| Crystal | System | Functional | Remark | d(C_ads–Al_surf), shortest [angstrom] | q_Bader of the adsorbed molecule [e] |
|---|---|---|---|---|---|
| bare noncrystalline Al2O3 | bis(cyclopentadienyl)ruthenium adsorbed, lateral cell area: 1.11 nm² | r²SCAN+rVV10 | includes a rearrangement of the surface; one patch of a glass that a learned potential made | 2.51 | 0.10 |